Simulation summary

carbon disulfide in Pnma by DD-PBE0+SOC → calculated smallest direct gap 5.158 eV